Simulation summary

Zn2Hg2TeSe3 (space group Fmm2, #42) was studied in PBE, where its formation energy equals -0.40 eV per atom. Within PW91, NbBiSe2Te2 (space group P-6m2, #187) (remark: doubtful: it includes the strain energy of another functional's geometry) is found to have a formation energy of -0.31 eV per atom. Na3TaSb2O9 (space group P-3m1) was studied in MACE-MPA-0+D3(BJ) (machine-learned potential), where its formation energy equals -2.13 eV per atom. Within PBEsol, NbAl2SrO6 (space group I-42m, #121) is found to have a formation energy of -2.71 eV per atom. Within PET-OMat-S (machine-learned potential), ZnCdSSe (space group R3m, #160) is found to have a formation energy of -0.64 eV per atom. Within revTPSS, BiPtMn (space group P42/mmc, #131) (remark: doubtful: it includes the strain energy of another functional's geometry) is found to have a formation energy of 0.04 eV per atom. Within r2SCAN, NiCoSi2 (space group P4/mmm, #123) (remark: doubtful: it includes the strain energy of another functional's geometry) is found to have a formation energy of -0.28 eV per atom. Al6P5As (space group C222, #21) was studied in LDA (remark: doubtful: it includes the strain energy of another functional's geometry), where its formation energy equals -0.58 eV per atom. Within vdW-DF2, HfLiGe (space group I4/mmm) (remark: doubtful: it includes the strain energy of another functional's geometry) is found to have a formation energy of -0.37 eV per atom. BiSbSe3 (space group Cm, #8) was studied in r2SCAN+D3(BJ) (remark: doubtful: it includes the strain energy of another functional's geometry), where its formation energy equals -0.31 eV per atom. Ba2HfO4 (space group I4/mmm) was studied in PBEsol (remark: doubtful: it includes the strain energy of another functional's geometry), where its formation energy equals -3.21 eV per atom. Within PBE+U, Sn3Au8GdSr2 (space group Pnnm, #58) is found to have a formation energy of -0.54 eV per atom. FeCo2Ni3 (space group C2/m) was studied in LDA (remark: doubtful: it includes the strain energy of another functional's geometry), where its formation energy equals 0.00 eV per atom. Ti3Ga (space group I4/mmm) was studied in PBEsol, where its formation energy equals -0.34 eV per atom. NbTa2P3 (space group P-62c, #190) was studied in PBE (remark: doubtful: it includes the strain energy of another functional's geometry), where its formation energy equals -0.40 eV per atom. Within PBEsol, Ni3Co (space group P4/mmm, #123) is found to have a formation energy of 0.11 eV per atom.